First-principles data

crystal	symmetry	system	functional	remark	result	expt.
TiMoMn4	F-43m	Ag_Ti center, 1 in 4	DFT (r2SCAN)	-	density of states N(E) averaged over approximately EF ± 0.4 eV 1.232 states/eV per atom	-
zinc telluride	P6422	Hg_Zn center, 16.7% Hg	M06-SX	-	theoretical maximum bandgap in the neighbourhood of the Fermi energy 1.368 eV; theoretical E_LUMO − E_HOMO 1.368 eV	undoped ZnTe (F-43m): band gap = 2.3 eV (bulk)
MoNi2Zn	-	(110) film, about 7 Å thick, with Cr for the outermost Mo	BEEF-vdW	-	electron work function 4.7 eV	-
BaPtIrGe2	I-4m2	neutral V_Ge center, 25-atom cell, from the pure elements	hybrid DFT (HSE06)	doubtful: it includes the strain energy of another functional's geometry	defect formation enthalpy ΔHf 1.8 eV	-
ScZnVO4	Imma	-	DFT (r2SCAN)	-	lattice parameter along the a axis 5.877 Å; cell parameter along the b axis 6.151 Å; lattice constant c 8.625 Å	-
Ba2Sr2P2O	I4/mmm	-	DFT-PBEsol	-	bulk modulus 51 GPa	-
LiBi3O4At2	Amm2	(110) surface, 7.9 Å film	HISS	doubtful: it includes the strain energy of another functional's geometry	surface energy 0.4 J m⁻²	-
CaPS3	R-3	two-dimensional crystal, 3 layers	rVV10	-	electron affinity (EA) 4.2 eV	-
aluminum orthoniobate	P2	-	DFT-PBEsol	-	static dielectric constant ε0 5	AlNbO4 (C2/m): static permittivity = 12 (ceramic, microwave frequency)
Ni3Au4	I4/mmm	neutral H_i center, 35-atom cell, Ni-rich	PET-OMat-S (machine-learned potential)	-	defect formation enthalpy ΔHf -0.1 eV	-
NbTi2C3	P-3m1	(10-10) surface, 5.3 Å film	r²SCAN+SOC	-	surface energy 3.8 J m⁻²	-
Zr3NbSi4C8	Pm	neutral V_Si center (site 4 of 4), 32-atom cell	hybrid DFT (HSE06)	doubtful: the average over energy may be far from the value at the Fermi level itself, and can even change the other way	density of states N(E) averaged over approximately EF ± 0.4 eV 0.104 states/eV per atom	-